Ba2RuO3 [Immm, #71]; r²SCAN; electron effective mass along [100]: 0.67 m0; electron effective mass along the b axis: 1.0 m0; electron effective mass along c: 28 m0
ZrAu2 [I4/mmm]; r²SCAN; Zr-projected spin moment magnitude from a calculation with spin-orbit coupling: 0.20 μB
YbNi4Tl [F-43m, #216]; r²SCAN; Yb 5d projected DOS at the Fermi level (states/eV per Yb atom): 0.14; Yb 4f projected DOS at the Fermi level (states/eV per Yb atom): 1.55; Ni 3d projected DOS at the Fermi level (states/eV per Ni atom): 0.65; Tl 6s projected DOS at the Fermi level (states/eV per Tl atom): 0.047; Tl 6p projected DOS at the Fermi level (states/eV per Tl atom): 0.18
PdCu2Ag [P4/mmm, #123]; r²SCAN; lightness in the CIE L*a*b* color space: 82; CIELAB red-green coordinate a*: 1; b* (CIELAB color): 5; C* (CIELAB color): 5
GdH3 [P-3c1]; r²SCAN; magnetic moment: 0.00 Bohr magnetons per atom
cation-ordered wurtzite Zn3WN4; r²SCAN; Zn 3d electron count per atom (filled states): 10; centre of gravity of the occupied Zn 3d states with respect to the top of the valence band: -5.45 eV; W 5d electron count per atom (filled states): 3.6; centre of gravity of the occupied W 5d states with respect to the top of the valence band: -3.87 eV; N 2p electron count per atom (filled states): 4.5; centre of gravity of the occupied N 2p states with respect to the top of the valence band: -2.91 eV
Y2NiPt [Pmn21, #31]; r²SCAN; energy width ΔE of the hyperbolic window: 0.00 eV; average imaginary part of the interband relative permittivity (800–2500 nm): 35
NbSe3 [Cmcm, #63]; r²SCAN+rVV10; ΔH_f: -0.77 eV atom⁻¹
Y3RuSi3 [Pnma, #62]; r²SCAN; average volume per atom: 20.0 Å³ per atom
HgAs2Cl6 [C2/c, #15]; r²SCAN+rVV10; ΔH_f: -0.74 eV atom⁻¹
Co2Ni8Zn [C2/m, #12]; r²SCAN; volume scaling exponent of the magnetic moment: 0.77; bulk modulus (K): 206 GPa
Pd2AuSn2 [P-3m1, #164]; r²SCAN; Sn 5p electron count per atom (filled states): 2.5; DOS-weighted average of E − E_F over occupied Sn 5p states: -3.58 eV
ordered Zr0.5Ti0.5 [Amm2, #38]; r²SCAN; N(E_F): 0.82 per eV per atom
Pt3Sn2Ge2 [C2/m]; r²SCAN; ratio of absorption cross-section to particle volume for a small sphere suspended in water at wavelengths of 400 to 700 nm: 15 μm²/μm³; ratio of absorption cross-section to particle volume for a small sphere suspended in water at wavelengths of 700 to 1350 nm: 4.6 μm²/μm³
CsAlP2Se2S5 [C2, #5]; r²SCAN+rVV10 shifted to the HSE06 gap; refractive index n for 589 nm light polarised almost normal to the a–b plane: 2.22; index of refraction for b-polarized light (589 nm): 2.39; refractive index at 589 nm for light polarized at 5° to a: 2.41
Au2Am(SO4)4 [C2/m, #12]; r²SCAN; Am-projected spin moment magnitude from a calculation with spin-orbit coupling: 5.41 μB; total spin magnetization with SOC: 6.83 μB per formula unit
CaB6 [Pm-3m, #221]; r²SCAN; reflectivity for light of wavelength 450 nm: 36 %; reflectivity for light of wavelength 550 nm: 30 %; reflectivity for light of wavelength 633 nm: 28 %; reflectivity for light of wavelength 650 nm: 27 %
CaHfO3 [R-3, #148]; r²SCAN; calculated V(∂E_g^dir/∂V): -2.42 eV; bulk modulus (K): 137 GPa
Cu2CdGeTe2Se2 [Fmm2, #42]; r²SCAN+rVV10; compression modulus: 60 GPa
Na2SnGe2O6(OH)2 [P-1, #2]; r²SCAN; 44 component of the elastic stiffness tensor in Voigt notation: 43.9 GPa; 55 component of the elastic stiffness tensor in Voigt notation: 28.8 GPa; 66 component of the elastic stiffness tensor in Voigt notation: 36.5 GPa; 14 component of the elastic stiffness tensor in Voigt notation: 3.7 GPa; 15 component of the elastic stiffness tensor in Voigt notation: 1.2 GPa; 16 component of the elastic stiffness tensor in Voigt notation: 10.8 GPa
Cs2SnP4O13 [P-1, #2]; r²SCAN; hull distance: 0.0 meV/atom; E_coh: 5.11 eV atom⁻¹; D_calc: 3.64 g/cm³; ΔH_f (incl. SOC): -2.350 eV atom⁻¹
TiTaW14 [Cmmm, #65]; r²SCAN; interband contribution to ε_2 at 0.5 eV: 46; interband contribution to ε_2 at 0.75 eV: 33; interband contribution to ε_2 at 1 eV: 36; interband contribution to ε_2 at 1.25 eV: 35; interband contribution to ε_2 at 1.5 eV: 32; interband contribution to ε_2 at 2 eV: 24
Li2AgInCl6 [R3, #146]; r²SCAN; electron effective mass in the ab plane: 0.57 m0; electron effective mass along c: 0.56 m0
LaPd8 [I4/mmm, #139]; r²SCAN; bare intraband plasma frequency ħω_p: 4.13 eV; minimum unscreened ħω_p over polarizations: 4.03 eV; lowest plasmon energy ħω_pl: 9.16 eV; −ε′/ε″ (633 nm): 0.34; fraction of incident sunlight absorbed by an opaque specimen: 39 %; T_vis of a 10 nm film: 28 %
Mn2Pd8In [C2/m, #12]; r²SCAN; highest spin moment in any atom-centred sphere: 4.15 μB
Y2AgAl [Pmma, #51]; r²SCAN; ΔH_f: -0.39 eV atom⁻¹
BaCaAuBi [F-43m, #216]; r²SCAN+rVV10; mean Bader basin volume V_Bader of Ba: 26.6 Å³; mean Bader basin volume V_Bader of Ca: 16.2 Å³; mean Bader basin volume V_Bader of Au: 36.7 Å³; mean Bader basin volume V_Bader of Bi: 45.7 Å³
TaNbW [Fmm2, #42]; r²SCAN; ΔH_f: -0.03 eV atom⁻¹
RbTlTe [Pnma, #62]; r²SCAN+rVV10; principal EFG component V_zz at the Rb site: 2.75 ×10²¹ V/m²; asymmetry parameter of the electric field gradient at Rb: 0.14; size of the Rb NMR quadrupolar coupling C_Q: 8.86 MHz; highest Rb NQR frequency: 4.45 MHz; principal EFG component V_zz at the Tl site: 3.85 ×10²¹ V/m²; asymmetry parameter of the electric field gradient at Tl: 0.44
C12H12Cl4N2Pt [P-1, #2]; r²SCAN+rVV10 shifted to the HSE06 gap; calculated absorption threshold measured from the band-gap energy: 0.05 eV; direct optical absorption onset E_onset at 10 μm⁻¹: 3.47 eV; direct absorption coefficient at 589 nm: 0.57 per μm; ideal solar cell efficiency for a 0.5 μm thick absorber with direct absorption only: 15.0 %
CaAg2SnBr6 [R-3]; r²SCAN+rVV10; Ag 4d electron count per atom (filled states): 9.9; centre of gravity of the occupied Ag 4d states with respect to the top of the valence band: -2.32 eV; Sn 5s electron count per atom (filled states): 2.0; centre of gravity of the occupied Sn 5s states with respect to the top of the valence band: -5.07 eV; Sn 5p electron count per atom (filled states): 1.4; Br 4p electron count per atom (filled states): 5.5
Ba3YIn2O6 [P-3m1]; r²SCAN; ratio of absorption cross-section to particle volume for a small sphere suspended in water at wavelengths of 400 to 700 nm: 6.3 μm²/μm³; ratio of absorption cross-section to particle volume for a small sphere suspended in water at wavelengths of 700 to 1350 nm: 1.8 μm²/μm³